Simulation summary

[PBEsol] α-cristobalite SiO2(101) with 4.9 single silanols per nm², band of the Si-O stretch of OH bonded to Hf and Si (one mode per cell) at the reacting site after the step Hf-O-H* + TiCl4 → Hf-O-TiCl3* + HCl (earlier: HfCl4 binds at O-H and loses Cl as HCl, then H2O replaces the grafted group's Cl with OH, releasing HCl (three times)), 1.6 nm² cell (remark: such values missed their lab check in r2SCAN+rVV10; the product may have lower forms; less sure, as it couples to atoms that were held): harmonic frequency = 805 cm-1
[r2SCAN] zircon-type hafnium silicate, phosphorus-vacancy pair (P_Si–V_Si), charge 0, C1 symmetry, local vibrational mode: the 2nd highest of 2 (remark: its lab check passed, but had no case like this; may lie within the host's longitudinal optical band): harmonic vibrational frequency = 1141 cm-1
[r2SCAN+rVV10] surface-hydroxylated α-Al₂O₃(0001) with bridge-bonded OH at an areal density of 15.3 nm⁻², band of the Al-O stretch of O bonded to two Al and Ru (mixed with the Ru-O stretch of O bonded to two Al and Ru; one mode per cell) at the reacting site after the step O-H* + RuCp2 → O-Ru(C5H5)* + CpH, slab model with a cell area of 1.4 nm² (remark: such values missed their lab check in r2SCAN+rVV10; the product may have lower forms): harmonic frequency = 774 cm-1, harmonic frequency with H replaced by D = 784 cm-1
[rev-vdW-DF2] Al(111) (clean), band of the antisymmetric Al-O stretch of O bonded to three Al (the lower in wavenumber of 2 such; one mode per cell) at the reacting site after the step MoO2Cl2 → MoOCl2* + O*, slab model with a cell area of 1.1 nm² (remark: such values missed their lab check in r2SCAN+rVV10; the product may have lower forms): harmonic frequency = 520 cm-1